the reactant complex of the gas-phase reaction Ru(cyclo[CHCHCHCHN])(EtCp) + Si(O)(OSiH3)3 → Ru(cyclo[C(CHCH3)CHCHCHCH])(cyclo[CHCHCHCHN]) + Si(OH)(OSiH3)3, doublet; second reactant: a molecular model of a non-bridging oxygen, which is an Si-O radical; surface modeled: silica | ωB97M-V//ωB97X-D3(BJ) (remark: not checked against measurements) | H(298 K) − ΣH(free reactants, 298 K) -121.6 kJ/mol
gas-phase ligand exchange between IrHF<sub>5</sub> and BH<sub>3</sub> to form IrH<sub>2</sub>F<sub>4</sub> and BH<sub>2</sub>F | ωB97M-V on a saddle from the learned potential OrbMol-v2 (remark: not checked against measurements; DFT didn't confirm this saddle; strong spin-orbit coupling is left out) | saddle-point electronic energy relative to the reactant asymptote on the doublet potential energy surface 24.2 kJ/mol
alpha-alumina, Ta interstitial, charge +2, spin 1/2, about Ci symmetry, nucleus: O with 4 Al at 1.88 to 2.21 Å and 1 Ta at 2.08 Å, 2.08 Å from the atom with the most spin, mean of 2 alike | PBEsol on HSE06 geometries (remark: this charge is never the stable one) | ¹⁷O isotropic hyperfine coupling constant 2.91 MHz | anisotropic ¹⁷O hyperfine coupling constant b (A∥ = a + 2b) -3.70 MHz | nuclear quadrupole coupling constant of ¹⁷O -1.17 MHz | local spin population from Voronoi analysis 0.035 electrons
hydroxylated rutile SnO<sub>2</sub>(110) with 4.7 terminal OH and 4.7 μ-OH per nm², reaction O-Sn(NMe2)3* → O-Sn(NMe2)(NMeCH2)* + HNMe2 (hydrogen transfer between ligands; following O-H* + Sn(NMe2)4 → O-Sn(NMe2)3* + HNMe2; the grafted Sn is bonded to one O and one OH of the surface), 1.29 nm² slab cell | RPBE//r²SCAN+rVV10 (remark: not checked against measurements; a structure isn't fully relaxed; sensitive to the slab's thickness; the starting surface has a lower form) | reaction energy to the separated products at the best site found 0.76 eV
interstitial H near the interfaces of the ZrO<sub>2</sub>/SiO<sub>2</sub> stack on Si(001), 1.4 Å into the amorphous SiO2 from interface 2, the first interface of SiO2 with ZrO2, bonded to 1 O at charge +1, bonded to 3 Zr at charge -1, Fermi level at the VBM of Si, against H2 molecules | HSE06 (remark: one site in one model; not checked against measurements) | formation energy, charge state +1 -0.28 eV
amorphous indium zinc oxide with an atomic In:Zn ratio of 5:1, O atom (bonded to 1 In and 3 Zn; 3.23 Å from the defect) at interstitial H (charge +1; as a hydroxyl; nearest metals Zn at 2.4 Å, In at 2.7 Å, In at 2.8 Å, In at 3.0 Å and In at 3.5 Å) | LAK on r²SCAN geometries (remark: such values missed their lab check; a learned potential made the glass) | nuclear quadrupole coupling constant C_Q of ¹⁷O -2.01 MHz
Hf<sub>0.75</sub>Zr<sub>0.25</sub>O<sub>2</sub>:Si (Pca2₁, Si on 6.25% of cation sites), 0 GPa, Hf<sub>23</sub>Zr<sub>7</sub>Si<sub>2</sub>O<sub>64</sub> quasirandom supercell, single configuration | HSE06 (remark: not checked against measurements) | average ion-clamped dielectric constant ε<sub>∞</sub> 4.39
wurtzite InN [P63mc], B on In's site, charge +1, 1 unpaired electron, B relaxed off the site, no free-carrier scattering, 1e20 defects/cm³, averaged over directions | PBEsol (partly with r²SCAN force constants) + T-matrix and Boltzmann transport (remark: the same calculation in r2SCAN missed its lab check on dopants that give free carriers; leaves out scattering by the defect's spin or reorientation; from a small supercell, whose images affect the defect strongly; the host's gap nearly or wholly closes in this functional; sensitive to a small gap between the defect's levels) | lattice thermal conductivity at 300 K with defect scattering from the mass difference only 66.0 W/m·K
cubic Y2O3 [Ia-3], N on O's site next to Si on Y's site, charge +2, C1 symmetry | PBEsol at r²SCAN's lattice | mean Si–O distance (defect Si to 3 O neighbours) 1.691 Å | nitrogen–oxygen bond distance in the defect center 1.571 Å
amorphous indium gallium oxide with an atomic In:Ga ratio of 1:2, Ga atom (bonded to 4 O; 3.16 Å from the defect) at interstitial H (charge -1; as H on metal; nearest metals In at 1.8 Å, In at 2.0 Å, Ga at 2.7 Å, Ga at 2.9 Å and Ga at 3.0 Å) | HSE06 on r²SCAN geometries (remark: such values missed their lab check; a learned potential made the glass; usually not the lowest form at this charge) | ⁷¹Ga QCC (C_Q) 14.3 MHz
NiHCl_ads → NiCl_ads + H_ads on aluminum-terminated Ni<sub>2</sub>Al<sub>3</sub>(10-11) | RPBE//rev-vdW-DF2 | E<sub>a</sub> from the adsorbed reactant 0.34 eV
a-In–Ga–Zn–O with cation ratio In:Ga:Zn = 1:3:6, H atom (neighbours Ga at 1.54 Å (which has 3 O), Zn at 2.20 Å (4 O); nearest O at 2.43 and 2.56 Å) at an O vacancy holding one H (charge -1; as H on metal; the missing O was bonded to 2 Ga and 1 Zn; nearest metals Ga at 1.7 Å, Zn at 1.9 Å, Ga at 2.5 Å, Zn at 3.2 Å and Ga at 3.3 Å) | HSE06 on r²SCAN geometries (remark: such values missed their lab check, which had only other elements; a learned potential made the glass; it may ionize in a larger cell; metals trap two of the electrons, and in HSE06 such forms are almost never as stable as charge +1) | ²H quadrupole coupling constant C_Q 0.081 MHz | EFG tensor asymmetry 0.08
monoclinic hafnium oxide [#14], N interstitial neighboring a substitutional Sn impurity at the Hf site, charge +2, spin 1/2, about C1 symmetry, nucleus: O with 1 N at 1.34 Å and 2 Hf at 2.19 to 2.26 Å, 1.34 Å from the atom with the most spin | r²SCAN on HSE06 geometries (remark: in a test radical the isotropic part was over 25% off the all-electron value) | ¹⁷O isotropic hyperfine coupling constant -26.5 MHz | anisotropic ¹⁷O hyperfine coupling constant b (A∥ = a + 2b) -27.9 MHz
sphalerite (zinc sulfide), H interstitial neighboring a S monovacancy, q = -1 | r2SCAN (remark: such values missed their lab check, which had only other elements) | initial-state contribution to the Zn 2p XPS binding-energy shift from the pristine crystal, averaged over 2 atoms 1.9 Å from the defect centre -0.30 eV | initial-state contribution to the Zn 2p XPS binding-energy shift from the pristine crystal, averaged over 2 atoms 2.4 Å from the defect centre -0.85 eV | initial-state contribution to the S 2p XPS binding-energy shift from the pristine crystal, averaged over 3 atoms 3.4 Å from the defect centre -0.37 eV | initial-state S 2p core-level shift ΔE<sub>B</sub> with respect to the perfect crystal for the atom at 3.5 Å from the defect centre -0.37 eV | initial-state contribution to the S 2p XPS binding-energy shift from the pristine crystal, averaged over 2 atoms 3.6 Å from the defect centre -0.49 eV | initial-state contribution to the S 2p XPS binding-energy shift from the pristine crystal, averaged over 2 atoms 3.7 Å from the defect centre -0.24 eV
amorphous Ga-Zn oxide (Ga:Zn = 2:1), Ga atom (bonded to 5 O; 3.32 Å from the defect) at an O vacancy holding one H (charge +1; as H on metal; the missing O was bonded to 2 Ga and 2 Zn; nearest metals Ga at 2.2 Å, Zn at 2.4 Å, Ga at 2.4 Å, Zn at 2.6 Å and Ga at 3.5 Å) | r2SCAN (remark: such values missed their lab check; a learned potential made the glass) | ⁷¹Ga QCC (C_Q) -12.1 MHz | EFG tensor asymmetry 0.89
β-silicon nitride [#176], substitutional Ag impurity at the Si site, charge +1, spin 2, about Cs symmetry, nucleus: Si with 4 N at 1.71 to 1.76 Å, 1.76 Å from the atom with the most spin, the lower in axial coupling's size of 2 such | DD-PBE0 on HSE06 geometries (remark: the ground state is unsure; the isotropic part lacks core polarization) | ²⁹Si a<sub>iso</sub> 7.39 MHz | A<sub>dip</sub>(²⁹Si) (A∥ = A<sub>iso</sub> + 2A_dip) -0.20 MHz
gaseous ZnMe2(OMe2), name: (dimethyl ether)dimethylzinc | binary-encounter-Bethe (BEB) theory on G0W0 levels//ωB97X-D3(BJ) (remark: not checked against measurements) | total ionization cross section at an incident electron energy of 70 eV 17.6 Å² | total ionization cross section at an incident electron energy of 100 eV 17.5 Å² | total ionization cross section at an incident electron energy of 200 eV 14.5 Å² | total ionization cross section at an incident electron energy of 500 eV 8.98 Å² | total ionization cross section at an incident electron energy of 1000 eV 5.62 Å²
a Ge dangling bond (backed by two Ge and one O) near the interface of SiO2 on Ge(001), 0.6 Å into the Ge from interface 1, total charge 0, reaction: Ge• + H2 → Ge-H + H | HISS (remark: one path at one site in one model; not checked against measurements) | reaction energy ΔE<sub>r</sub> with non-interacting reactants and non-interacting products 1.28 eV
low-density amorphous InGaZnO<sub>4</sub> (5.53 g/cm³), H atom (neighbours Ga at 1.73 Å (which has 2 O), Zn at 1.78 Å (4 O), Zn at 2.24 Å (4 O); nearest O at 2.66 and 2.67 Å) at an O vacancy holding one H (charge 0; as H on metal; the missing O was bonded to 1 Ga and 2 Zn; nearest metals Zn at 1.6 Å, Zn at 1.8 Å, Ga at 2.2 Å, Zn at 3.3 Å and Ga at 3.3 Å) | r2SCAN (remark: a learned potential made the glass; this form is never the stable one in HSE06) | s-orbital spin population in the atom's PAW sphere 0.027 electrons
Si<sub>2</sub>Cl<sub>6</sub> on an isolated monolayer of WS<sub>2</sub>, coverage 0.72 × 10¹⁴ cm⁻², molecular state | r²SCAN+rVV10 | shortest non-bonded adsorbate Cl to surface S distance 3.67 Å | largest change in silicon-silicon bond length on adsorption 0.031 Å | largest Si-Cl bond length change, adsorbed minus free molecule 0.002 Å
Ho-substituted m-phase HfO<sub>2</sub> (P21/c) with a Ho cation fraction of 12.5% and a compensating O-vacancy fraction of 3.12%, 0 GPa, Hf<sub>28</sub>Ho<sub>4</sub>O<sub>62</sub> quasirandom supercell, single configuration | PBEsol (remark: not checked against measurements) | average ion-clamped dielectric constant ε<sub>∞</sub> 4.82
wurtzite ZnO(10-10), hydroxylated with 3.0 nm⁻² terminal OH, 3.0 nm⁻² bridging OH and 3.0 nm⁻² H<sub>2</sub>O, reaction O-H* + ZnEt2 → O-ZnEt* + C2H6 (first ligand exchange), 1.34 nm² slab cell | transition-state theory on HSE06-D3(BJ)//r²SCAN+rVV10 (remark: r2SCAN+rVV10 missed its lab check on barriers) | log10 of the rate constant in s⁻¹ from the adsorbed state at 100 °C 7.0 | log10 of the rate constant in s⁻¹ from the adsorbed state at 200 °C 8.4 | log10 of the rate constant in s⁻¹ from the adsorbed state at 300 °C 9.3 | log10 of the rate constant in s⁻¹ from the adsorbed state at 400 °C 9.9
amorphous gallium zinc oxide with an atomic Ga:Zn ratio of 1:1, O atom (bonded to 2 Ga and 1 Zn; to 2 Ga and 2 Zn without the defect; 2.38 Å from the defect) at interstitial H (charge +1; as a hydroxyl; nearest metals Zn at 2.3 Å, Ga at 2.3 Å, Zn at 2.4 Å, Ga at 2.6 Å and Ga at 2.6 Å) | r2SCAN (remark: such values missed their lab check; a learned potential made the glass) | nuclear quadrupole coupling constant C_Q of ¹⁷O 3.57 MHz | EFG tensor asymmetry 0.78
reconstructed amorphous SiO<sub>2</sub> with F, one impact of a neutral 50 eV Ar atom, perpendicular impact, aimed 0.81 Å laterally from a surface F at the very top and 1.47 Å from a Si atom 1.3 Å beneath the top, 0 K slab, at the instant of greatest force on the projectile | r2SCAN (remark: not checked against measurements; one trajectory, not a mean; a learned potential made the glass) | E<sub>pot</sub> relative to the resting slab plus the isolated projectile 13.89 eV
Ru(Me-amd)2(CO) adsorbed on Al/Ru-terminated RuAl(110), Me-amd: N,N'-dimethylacetamidinate | rev-vdW-DF2 (remark: this method missed its lab check) | formation energy referenced to solid Ru and gas-phase CH<sub>4</sub>, NH<sub>3</sub>, H<sub>2</sub>O and H<sub>2</sub> 7.66 eV
aluminum arsenide [#216], interstitial zinc at the 90° Shockley partial with an aluminum core, Burgers vector 1/6⟨112⟩, line along ⟨110⟩, glide plane (111), core structure: glide set, with the double-period reconstruction, one defect per 16.1 Å of line | HSE06 on r²SCAN geometries (remark: the same calculation in r2SCAN missed its lab check in Si) | dislocation binding energy of the defect with charge 0, positive if attractive 1.24 eV
third transition state in the aqueous oxidation of the Si-Si bond of SiF3-SiH2OH (a cluster model of silicon) by H2O2, 3 further explicit waters, etchant at 1 mol/L, multistep oxidation; at this point: 2 Si-O bonds form, Si-Si breaks, O-O breaks and H transfer | B3LYP-D4/C-PCM | d(Si–Si) for the bond to the leaving group 2.432 Å | imaginary frequency magnitude 422 cm-1
aqueous [TiO(C<sub>3</sub>H<sub>3</sub>O<sub>4</sub>)(H<sub>2</sub>O)<sub>3</sub>]⁺ ion, distorted octahedral, singlet, ligand bound by 2 carboxyl O, protonated at carboxyl O; ligand, in any protonation state: malonate | B3LYP-D4/C-PCM with no outer waters | highest ν<sub>harm</sub> 3809 cm-1
bare (110)-oriented molybdenum surface, C atom (bonded to 3 H and C; one of 6 alike) of intact adsorbed SiH2(NHtBu)2, coverage 0.65 × 10¹⁴ cm⁻² | PBEsol ΔSCF on r²SCAN+rVV10 geometries (remark: not checked against measurements; at best metastable, as a reacted form is lower) | core-level C 1s binding-energy shift (relative to C bonded to 3 H and C in gaseous SiH2(NHtBu)2, after adding the adsorbate-free surface's work function) -0.83 eV
2H-MoSe2 (P63/mmc) with Te on 2.08% of the Se sites (6.7×10²⁰ cm⁻³), bulk layered crystal, periodic array of neutral dopants, at the undoped r2SCAN+rVV10 lattice, no spin-orbit coupling | r²SCAN on r²SCAN+rVV10 geometries (remark: not checked against measurements) | number of free charge carriers in the host bands per impurity atom 0.00
titanium disilicide [#63], Li solute, rich limits from the elemental reference phases or the onset of spontaneous vacancy formation, neglecting secondary compound phases | RPBE on r²SCAN geometries (remark: the same calculation in r2SCAN missed its lab check) | Ti-rich equilibrium activation enthalpy of diffusion via V_Si, with its most stable site as the zero of energy 0.90 eV | equilibrium activation energy for diffusion by the Si vacancy mechanism, relative to its most stable site (Si-rich limit) 1.59 eV
dissociation of adsorbed Co(CO)<sub>2</sub> into adsorbed Co(CO) and CO on the Al/Co-terminated CoAl(110) surface bearing 5.5 AlCl per nm², simulation cell of 0.91 nm² in the surface plane | harmonic transition-state theory on optB88-vdW//rev-vdW-DF2 (remark: the same calculation in rev-vdW-DF2 missed its lab check on clean surfaces' barriers; no saddle, as the path falls straight to the products) | log10 of the reverse rate constant in s⁻¹ at 300 °C, per site at unit coverages 9.6